First-principles data

r2SCAN gives LiAc(SO4)2 (P-3m1) a computed bandgap energy of 6.29 eV.

HSE06 gives C₁₀H₁₀Cd₂N₄O₁₀ (P2₁/c) a computed bandgap energy of 4.42 eV.

HSE06 predicts that Ag₇NbS₆ (Pc) has a computed bandgap energy of 1.76 eV.

HSE06 predicts that BaCu2Ge (Pmmn) has a computed bandgap energy of 0.00 eV.

r2SCAN+rVV10 gives C₁₀H₁₇N₃O₄ (P2₁) a computed bandgap energy of 5.02 eV.

HSE06 predicts that K₅TiCl₈ (Cmmm) has a computed bandgap energy of 2.91 eV.

HSE06 predicts that CuFeBr₄ (I4̄) has a computed bandgap energy of 2.09 eV.

r2SCAN predicts that Ag₂PO₄ (Fddd) has a computed bandgap energy of 0.00 eV.

r2SCAN predicts that TiPd₄Pt (Cmmm) has a computed bandgap energy of 0.00 eV.

GW (G₀W₀@r2SCAN) gives KNdS2 (R-3m) (remark: 4f levels left out) a computed bandgap energy of 3.91 eV.

HSE06 gives KCrF₄ (Cmcm) a computed bandgap energy of 4.98 eV.

r2SCAN predicts that Sr₆N₃H₂Cl (P3̄m1) has a computed bandgap energy of 2.19 eV.